## copper(II) metasilicate (CuSiO3) in Pmma, no. 51, germanium dopant on a copper site, substitution level 1/6
rVV10 results
remark: not the ground state; doubtful: the cell isn't fully relaxed
M_tot per cell: 5 Bohr magnetons
highest spin magnetic moment among all atomic sites: 0.674 Bohr magnetons

## In2Al3P2As3(100) surface in C2, no. 5, 13.6 Å thick layer
TM results
ionization potential: 4.68 eV

## VRh in P4/mmm, (110) surface, 21.0 Å film
r2SCAN+rVV10 results
N(E) within ~0.2 eV of E_F: 1.039 states/eV per atom

## NbCr2Se5S in Cm, no. 8
r2SCAN+rVV10 results
Se–neighbour distance averaged over the 3 closest atoms: 2.533 Å
S–neighbour distance averaged over the 3 closest atoms: 2.400 Å

## MgZrNb2O8 (magnesium zirconium niobium oxide) in P2, no. 3, lutetium dopant on a zirconium site, substitution level 1/4
WC results
M_tot per cell: 0.994 Bohr magnetons
highest spin magnetic moment among all atomic sites: 0.081 Bohr magnetons

## Zr2MnZn in P4/mmm, neutral Mn vacancy, 32-atom cell
hybrid DFT (HSE06) results
N(E) within ~0.4 eV of E_F: 0.558 states/eV per atom

## MgNi6Ga8 in R-3, neutral Ni interstitial, 30-atom cell
DFT (r2SCAN) results
N(E) within ~0.4 eV of E_F: 0.337 states/eV per atom

## Ga5Al3P5As3 in P1, no. 1
DFT (r2SCAN) results
unit cell dimension a: 3.918 Å
lattice parameter b: 6.771 Å
cell parameter along the c axis: 13.24 Å

## Mg-Sc-Zn compound MgSc2Zn in P4mm, no. 99, (110) surface, 6.6 Å thick layer
DFT (PBEsol) results
surface energy: 1.14 J m-2

## Pd-Au-Bi compound Pd3Au4Bi in I4/mmm, no. 139, platinum dopant on a palladium site (next to 8 Au and 4 Pd), substitution level 1/15
DFT (PBEsol) results
N(E) within ~0.4 eV of E_F: 0.469 states/eV per atom

## Nb2TiC3 (niobium titanium carbide) in C2/m, no. 12, oxygen dopant on a carbon site (site 1 of 2), substitution level 1/18
hybrid DFT (HSE06) results
N(E) within ~0.4 eV of E_F: 0.238 states/eV per atom

## FeCo2B4 (iron cobalt boride) in Immm, no. 71
DFT (r2SCAN) results
unit cell dimension a: 2.929 Å
lattice parameter b: 2.950 Å
cell parameter along the c axis: 12.30 Å
density: 6.779 g/cm^3
mean distance to the closest neighbouring atom: 1.901 Å
Fe–neighbour distance averaged over the 12 closest atoms: 2.285 Å

## MgLi2SiSe3S in Cm, no. 8
DFT (PBEsol) results
mean atomic volume: 22.2 A^3/atom

## Y2CS(11-20) surface in P63/mmc, no. 194, 5.5 Å thick layer
DFT (r2SCAN) results
surface energy: 1.75 J m-2

## ZnPVO5 in C2/c, neutral P vacancy, 32-atom cell
DFT (r2SCAN) results
M_tot per cell: 3 Bohr magnetons
highest spin magnetic moment among all atomic sites: 0.789 Bohr magnetons

## MnIrCoSi (manganese iridium cobalt silicide) in Imm2, no. 44
DFT (PBEsol) results
mean atomic volume: 12.1 A^3/atom

## RaMg2S3 (radium magnesium sulfide) in Immm, no. 71, (010) surface, 13.0 Å thick layer
HLE16 results
E_vac − E_CBM: 2.41 eV

## CuAuSn in I4/mmm, (100) surface, 6.1 Å film
hybrid DFT (HSE06) results
remark: doubtful: it includes the strain energy of another functional's geometry
surface energy: 0.82 J m-2

## CoPt3 in Pm-3m, Be substituting for Co, 1 in 8
MACE-MPA-0 (machine-learned potential) results
ΔE_sub: -0.84 eV

## NbGeC2 in P3m1, Ta substituting for Nb (site 2 of 4), 25% Ta
rev-vdW-DF2 results
N(E) within ~0.4 eV of E_F: 0.321 states/eV per atom

## two-layer pseudowollastonite (monocalcium silicate) in C2/c, no. 15, chromium dopant on a silicon site (site 2 of 2), substitution level 1/6
DFT (r2SCAN) results
ΔE_sub: 3.48 eV

## ScRhCuSi2 (scandium rhodium copper silicide) in I-4m2, no. 119, neutral silicon on the copper site, 25-atom host supercell, chemical potentials taken from the elemental phases
SCAN+rVV10 results
remark: doubtful: it includes the strain energy of another functional's geometry
ΔE_f: 0.32 eV

## Bi3SeS3 in P21/m, no. 11, antimony dopant on a selenium site, substitution level 1/4
hybrid DFT (HSE06) results
remark: doubtful
ΔE_sub: 0.44 eV

## MgTl2CoF6 (magnesium thallium cobalt fluoride) in Fm-3m, no. 225, mercury dopant on a thallium site, substitution level 1/6
hybrid DFT (HSE06) results
M_tot per cell: 10 Bohr magnetons
highest spin magnetic moment among all atomic sites: 2.785 Bohr magnetons

## In5P2As2Sb in Cm, no. 8
hybrid DFT (HSE06) results
minimum nearest-neighbour distance: 2.556 Å

## Sc-Hf-Cu compound Sc2HfCu, thin film exposing the (110) face, thickness t ≈ 9 Å (ordered-cell indices), Mn substitution at the outermost Cu sites
DFT (PBEsol) results
net magnetic moment μ: 0.39 Bohr magnetons per atom

## GaGeSe in R-3m, no. 166, neutral vacancy on the gallium sublattice, cell size N_atoms = 24
r2SCAN+D3(BJ) results
average nearest-neighbor outward relaxation at the defect site: -0.244 Å
maximum atomic displacement in the host lattice: 1.240 Å

## ZrTi2Sn2Se10 (zirconium titanium tin selenide), lead dopant on a tin site in a sheet, substitution level 1/6
DFT (PBEsol) results
calculated electronic gap between occupied and empty levels: 0.000 eV

## Hf-Nb-Sn compound HfNb2Sn in P21/m, no. 11, (010) surface, 7.2 Å thick layer
hybrid DFT (HSE06) results
calculated electronic band gap: 0.00 eV

## Lu-Pd-Au compound LuPd3Au in Cm, no. 8
PET-OMat-S (machine-learned potential) results
ΔE_f: -0.70 eV per atom

## HfCoAl2, (001) film, about 13 Å thick (on the ordered crystal's own axes), with Sn for the outermost Al
hybrid DFT (HSE06) results
calculated electronic band gap: 0.00 eV

## MgCu2SiSe3Te in Cm, no. 8
DFT (PBEsol) results
mean atomic volume: 23.0 A^3/atom